Within PBE0-D3(BJ)//ωB97X-D3(BJ), the gas-phase dissociative electron attachment e⁻ + TaCl(NMe2) → TaCl + NMe2⁻ (remark: not checked against measurements; a ground state's spin is unsure) is found to have a reaction threshold energy from thermochemistry at 0 K of 3.90 eV.